Simulation summary

- wurtzite AlN (P63mc), S on N's site next to Zr on Al's site, charge 0, spin 1, about C3v symmetry, nucleus: S with 3 Al at 2.19 Å and 1 Zr at 2.43 Å, part of the defect, 2.43 Å from the atom with the most spin: HSE06 C<sub>Q</sub>(³³S) 3.65 MHz, asymmetry parameter η 0.00, spin density integrated over the atom's Voronoi cell 0.140 electrons, s-orbital spin population in the atom's PAW sphere -0.005 electrons, spin-up minus spin-down p occupation in the atom's PAW sphere -0.017 electrons, N<sub>d</sub>↑ − N<sub>d</sub>↓ in the atom's PAW sphere 0.041 electrons